- tetragonal O6RuSr2Ti (space group P4/mmm): MACE-MPA-0 (machine-learned potential) V/N 12.4 Å3/atom
- YSc2GaN4 (space group R3m): PET-MAD-S 1.6 (machine-learned potential) G_Hill 105.8 GPa, polycrystalline Young's modulus (Hill) 267.5 GPa, elastic constant C11 362.8 GPa, elastic constant C12 124.1 GPa, elastic constant C13 83.97 GPa, elastic constant C33 389.5 GPa